DFT results

- CuCNSe (R3m), on the lattice of CuCNS: PBEsol (remark: without LO-TO splitting) highest phonon wavenumber at q = 0 (without LO–TO splitting) 2251 cm^-1